{"formula": "PtIr5Ti2", "sg": "Pbam", "xc": "r2SCAN", "400–700 nm absorption cross section per volume of a sphere in water in the small-particle limit [μm²/μm³]": 5.5, "700–1350 nm absorption cross section per volume of a sphere in water in the small-particle limit [μm²/μm³]": 3.6}